Simulation summary

Crystal & Space group & Case & Functional & Remark & Result \\
\hline
Zn$_{2}$SSe & P-4m2, no. 115 & -1% biaxial strain in the (001) plane & DFT-PBE & - & a-axis lattice constant 3.915 Å; c-axis length 5.652 Å; density ρ 4.635 g/cm³; mean nearest-neighbor separation 2.393 Å; shortest center-to-vertex distance in the S coordination polyhedron 2.372 Å; longest S bond length in the first coordination shell 2.372 Å \\
SnSi$_{6}$C$_{7}$ & R3m, no. 160 & -2.25% uniaxial strain along [0001], other dimensions held & DFT-PBEsol & - & effective mass of electrons 0.39 mₑ \\
BaIn$_{2}$HfO$_{6}$ & P4/mmm, no. 123 & - & r²SCAN+rVV10 & doubtful: it includes the strain energy of another functional's geometry & formation energy from the elements -2.09 eV per atom \\
BaSr$_{2}$Sn$_{3}$O$_{9}$ & Cmmm, no. 65 & - & DFT-PBE & - & mean atomic volume 14.1 A^3/atom \\
Ba$_{2}$ScTaO$_{6}$ & P4/mmm, no. 123 & - & DFT-PBE & - & minimum optical phonon frequency ω$_{min}$ at the Γ point (imaginary modes negative) -107.3 cm^-1 \\
awaruite (FeNi$_{3}$) & - & - & DFT-PBEsol & - & minimum optical phonon frequency ω$_{min}$ at the Γ point (imaginary modes negative) 210.6 cm^-1 \\
CaHgSnSe3 & P-6 & - & MACE-MPA-0 (machine-learned potential) & - & minimum optical phonon frequency ω$_{min}$ at the Γ point (imaginary modes negative) 16.28 cm^-1 \\
TiWAl$_{4}$ & Amm2, no. 38 & +2% uniaxial strain along [001] & DFT-PBEsol & - & mean atomic volume 15.3 A^3/atom \\
Li$_{2}$CuBi & Fm-3m, no. 225 & at 16 GPa & WC & - & mean atomic volume 13.4 A^3/atom \\
MgCdZn2O4 & Amm2 & +1.5% uniaxial strain along [010] & DFT-PBE & - & minimum optical phonon frequency ω$_{min}$ at the Γ point (imaginary modes negative) 57.55 cm^-1 \\
Ba$_{2}$SnZrO$_{6}$ & P4/mmm, no. 123 & - & PBE+D3(BJ)-ATM & - & minimum optical phonon frequency ω$_{min}$ at the Γ point (imaginary modes negative) 83.26 cm^-1 \\
Sr$_{2}$ZrTiO$_{6}$ & Pmm2, no. 25 & at 4 GPa & WC & - & theoretical bandgap energy 2.31 eV \\